Calculated properties

* H_i in amorphous InGaZnO₄ generated with a cooling rate of 3 K/ps, charge -1, as a hydroxyl whose O is bonded to Zn at 2.04 Å, Ga at 2.06 Å, Zn at 2.15 Å, with the next O 2.17 Å from H: r²SCAN (remark: a learned potential made the glass; this method's wavenumbers just missed their lab check) harmonic O-H stretch wavenumber 3607 cm-1, O-H bond length 0.972 Å, Bader charge of H 0.59 e